Calculated properties

Task: estimate the DFT (r2SCAN) result for monoclinic intermetallic Ca2Mg3Cu2 (C2/m).
Answer: second-order elastic constant C44 41.8 GPa, second-order elastic constant C55 19.1 GPa, second-order elastic constant C66 27.5 GPa, second-order elastic constant C15 -0.5 GPa, second-order elastic constant C25 2.6 GPa and second-order elastic constant C35 3.3 GPa